amorphous In-Ga-Zn oxide (In:Ga:Zn = 1:3:2), In atom (bonded to 5 O; 2.48 Å from the defect) at an O vacancy (charge 0; the missing O was bonded to 2 In, 1 Ga and 1 Zn; nearest metals In at 1.4 Å, Ga at 1.6 Å, In at 2.5 Å, Zn at 2.6 Å and Ga at 3.7 Å) / r²SCAN (remark: not checked against measurements; a learned potential made the glass; with the core hole its sign may differ) / initial-state In 1s binding-energy shift (relative to its element's mean in the defect-free film) 0.76 eV / initial-state In 1s binding-energy shift (relative to the same atom without the defect) 0.56 eV
reduced-density amorphous InGaZnO4 (ρ = 5.24 g cm⁻³), In atom (bonded to 5 O; to 6 O without the defect; 2.65 Å from the defect) at an O vacancy (charge +2; the missing O was bonded to 3 In and 1 Zn; nearest metals In at 2.4 Å, In at 2.6 Å, Zn at 2.8 Å, In at 3.2 Å and Zn at 3.3 Å) / r²SCAN (remark: not checked against measurements; a learned potential made the glass; includes a lasting rearrangement of the glass; without the cell's charged background, about 0.2 eV higher per unit of positive charge; with the core hole its sign may differ) / initial-state In 1s binding-energy shift (relative to its element's mean in the defect-free film) -0.64 eV / initial-state In 1s binding-energy shift (relative to the same atom without the defect) -0.18 eV
amorphous oxide with a metal composition of In:Ga:Zn = 10:1:1, In atom (bonded to 6 O; 2.64 Å from the defect) at interstitial H (charge +1; as a hydroxyl; nearest metals Ga at 2.4 Å, In at 2.6 Å, In at 2.9 Å, In at 3.1 Å and In at 3.3 Å) / r²SCAN (remark: not checked against measurements; a learned potential made the glass; includes a lasting rearrangement of the glass; without the cell's charged background, about 0.2 eV higher per unit of positive charge; with the core hole its sign may differ) / initial-state In 1s binding-energy shift (relative to its element's mean in the defect-free film) 0.09 eV / initial-state In 1s binding-energy shift (relative to the same atom without the defect) -0.10 eV
amorphous In-Ga mixed oxide with a molar In-to-Ga ratio of 3:1, In atom (with a share of the trapped electrons; neighbours O at 2.10, 2.13, 2.21 and 2.21 Å; nearest metal In at 3.11 Å; 4.67 Å from the defect) at interstitial H (charge -1; as a hydroxyl; nearest metals In at 2.5 Å, In at 2.5 Å, In at 2.8 Å, In at 3.0 Å and In at 3.1 Å) / r²SCAN (remark: not checked against measurements; a learned potential made the glass; it may ionize in a larger cell; metals trap two of the electrons, and in HSE06 such forms are almost never as stable as charge +1; includes a lasting rearrangement of the glass; without the cell's charged background, about 0.2 eV higher per unit of positive charge; with the core hole its sign may differ) / initial-state In 1s binding-energy shift (relative to its element's mean in the defect-free film) 0.42 eV / initial-state In 1s binding-energy shift (relative to the same atom without the defect) 0.36 eV
amorphous oxide with a metal composition of In:Ga:Zn = 2:1:1, In atom (bonded to 6 O; to 5 O without the defect; 3.84 Å from the defect) at interstitial H (charge -1; as H on metal; nearest metals Ga at 1.5 Å, In at 2.3 Å, In at 2.9 Å, In at 3.1 Å and In at 3.3 Å) / r²SCAN (remark: not checked against measurements; a learned potential made the glass; usually not the lowest form at this charge; includes a lasting rearrangement of the glass; without the cell's charged background, about 0.2 eV higher per unit of positive charge; with the core hole its sign may differ) / initial-state In 1s binding-energy shift (relative to its element's mean in the defect-free film) 0.04 eV / initial-state In 1s binding-energy shift (relative to the same atom without the defect) -0.15 eV
amorphous oxide with a metal composition of In:Ga:Zn = 3:1:2, In atom (bonded to 5 O; 3.83 Å from the defect) at an O vacancy (charge 0; the missing O was bonded to 3 In and 1 Zn; nearest metals Zn at 1.5 Å, In at 2.0 Å, In at 2.4 Å, In at 2.7 Å and In at 3.4 Å) / r²SCAN (remark: not checked against measurements; a learned potential made the glass; includes a lasting rearrangement of the glass; with the core hole its sign may differ) / initial-state In 1s binding-energy shift (relative to its element's mean in the defect-free film) 0.52 eV / initial-state In 1s binding-energy shift (relative to the same atom without the defect) -0.01 eV
amorphous In-Zn mixed oxide with a molar In-to-Zn ratio of 1:3, In atom (bonded to 6 O; 3.86 Å from the defect) at interstitial H (charge -1; as H on metal; nearest metals Zn at 1.7 Å, Zn at 1.7 Å, Zn at 2.6 Å, In at 3.0 Å and Zn at 3.1 Å) / r²SCAN (remark: not checked against measurements; a learned potential made the glass; usually not the lowest form at this charge; includes a lasting rearrangement of the glass; without the cell's charged background, about 0.2 eV higher per unit of positive charge; with the core hole its sign may differ) / initial-state In 1s binding-energy shift (relative to its element's mean in the defect-free film) -0.02 eV / initial-state In 1s binding-energy shift (relative to the same atom without the defect) -0.08 eV